Computed values

PoS₂Y₂ (P-3m1) / r2SCAN+rVV10 / energy separation between the two highest valence bands 0.00 eV
ZrTi₂AuN (zirconium titanium gold nitride) (P4/mmm) / r2SCAN / DOS at EF 0.46 per eV per atom
Co-Ni-Pt compound Co₆Ni₈Pt (R-3) / r2SCAN / product of resistivity and electron mean free path along the least favourable axis 12.6 ×10⁻¹⁶ Ω m² / spin polarisation of the current 46 %
Na₂PdNpO₆ (sodium palladium neptunium oxide) (R-3) / HSE06 / calculated electronic band gap 2.6 eV
Rb₃Mg₂NpSe₆ (rubidium magnesium neptunium selenide) (C2/m) / r2SCAN+rVV10 / nearest-neighbour bond length d(Np–Se) 2.77 angstrom / nearest-neighbour bond length d(Mg–Se) 2.79 angstrom / nearest-neighbour bond length d(Rb–Se) 3.38 angstrom
EuGeO₆Sb (P312), 121Sb Mössbauer parameters / r2SCAN / Sb Mössbauer isomer shift with respect to InSb 8.10 mm/s / quadrupolar coupling constant at the Sb nucleus -1.93 mm/s / electric field gradient (EFG) Vzz at antimony nuclei 4.41 ×10²¹ V/m² / asymmetry parameter of the electric field gradient at Sb 0.02
Bi₃Te₄ (bismuth telluride) (C2/m) / r2SCAN+rVV10 / nearest-neighbour bond length d(Bi–Te) 3.08 angstrom
SrGaGe₃ (strontium gallium germanide) (P2₁/m) / r2SCAN / atomic volume 24 A^3/atom
EuYNi₂Ge₄ (europium yttrium nickel germanide) (Amm2) / r2SCAN / 3d-projected electron count per Ni site in the occupied bands 8.9 / EF-referenced center of mass of the occupied Ni 3d partial DOS -2.34 eV / 4s-projected electron count per Ge site in the occupied bands 1.3 / EF-referenced center of mass of the occupied Ge 4s partial DOS -9.08 eV / 4p-projected electron count per Ge site in the occupied bands 2.9 / EF-referenced center of mass of the occupied Ge 4p partial DOS -3.40 eV
Rh₂AgB (rhodium silver boride) (R-3m) / r2SCAN / DOS at EF 0.49 per eV per atom
ordered Ba₀.₅Ca₀.₅CrO₄ (P-3m1) / r2SCAN / nearest-neighbour bond length d(Cr–O) 1.62 angstrom / nearest-neighbour bond length d(Ca–O) 2.32 angstrom / nearest-neighbour bond length d(Ba–O) 2.79 angstrom
MnCrVO₄ (manganese chromium vanadium oxide) (Imma) / r2SCAN+U shifted to the HSE06 gap / refractive index extrapolated to infinite wavelength 2.11 / optical dielectric constant 4.45 / RI at 589 nm 2.19 / optical birefringence (λ → ∞) 0.111 / birefringence (λ = 589 nm) 0.185 / V-number 13